Simulation summary

Crystal & Case & Theory & Remark & Result \\
\hline
a-SiO$_2$ slab with 4.1 surface OH per nm² & reaction O-H* + MoO2Cl2 → O-MoO2Cl* + HCl at a full inhibitor layer of (dimethylamino)trimethylsilane (bound by SiMe3(NMe2) + H* → SiC3H9* + C2H7N; 2.8 per nm²), less one molecule per cell,, 1.45 nm² cell & r2SCAN+rVV10 & one patch of a glass that a learned potential made; the slab has a lower form & Bader charge of the reacting O atom at the transition state -1.41 e; Bader charge of the reacting H atom at the transition state 0.52 e; Bader charge of the reacting Mo atom at the transition state 2.56 e; Bader charge of the reacting Cl atom at the transition state -0.55 e \\
interstitial H in amorphous In-Ga-Zn oxide (In:Ga:Zn = 1:1:2) & 162-atom sample no. 3, Fermi level at the conduction band minimum, against ½H2 & DD-PBE0 & a learned potential made the glass; not checked against measurements; includes a lasting rearrangement of the glass & formation energy at the most stable site (charge -1, as a hydroxyl beside two trapped electrons) 0.17 eV \\